Computed values

HSE06+D3 predicts that lithium iodide (LiI) in P-3m1 has a min. optical phonon freq. at Γ (imag. as negative) of 44.69 cm-1. DFT-PBEsol predicts that In6P4SbAs in Cm (-3% equibiaxial strain in (010)) has a min. optical phonon freq. at Γ (imag. as negative) of 26.52 cm-1. DFT-PBEsol gives orthorhombic barium disilicide (-1.6% equibiaxial strain in (010)) a min. optical phonon freq. at Γ (imag. as negative) of 53.30 cm-1. DFT-PBEsol gives ordered FrMnBr0.5Cl2.5 in Amm2 (uniaxial strain ∥ [100]: +1.6%) (remark: not the ground state) a min. optical phonon freq. at Γ (imag. as negative) of 20.60 cm-1.